DFT results

Crystal	Space group	System	Functional	Remark	Result	experiment
Ge2SiO6	Pnma	(100) surface, against: GaAs	r2SCAN+rVV10	about 0.5 eV less on a face of like energy	IE (semilocal DFT) 8.92 eV; semilocal EA 4.72 eV	-
Mn2Fe2GeAs	Pmma	-	r2SCAN meta-GGA	-	calculated bandgap energy 0.00 eV	-
orthorhombic Hf3Ti2Ta7Au3	#65	-	DFT (PBEsol)	-	magnetization M 0.00 μB/atom	-
orthorhombic BaY2SiO3N2	#69	-	PBE0	-	heat of formation -2.50 eV atom⁻¹	-
tetragonal Li4Zn3S5	#119	-	r2SCAN meta-GGA	-	ρ 3.06 g/cm^3; decomposition energy (negative if stable) 43 meV per atom; cohesive energy (E_coh) 3.33 eV atom⁻¹	-
monoclinic titanium dioxide (TiO2)	#8	-	r2SCAN meta-GGA	-	ρ 3.80 g/cm^3; decomposition energy (negative if stable) 108 meV per atom; cohesive energy (E_coh) 6.67 eV atom⁻¹	TiO2 (phase not stated): cohesive energy = 1913 kJ/mol, or 6.609 eV per atom (atomisation enthalpy at 298 K); TiO2 (rutile, P42/mnm): density = 4.2 g/cm³
Rb2BaO2	P-3m1	-	HSE06 hybrid DFT	-	calculated Eg (direct) 2.17 eV; calculated band gap including spin-orbit coupling 1.79 eV	-
TiCuAl2	P4/mmm	-	r2SCAN meta-GGA	-	bulk modulus 127 GPa	-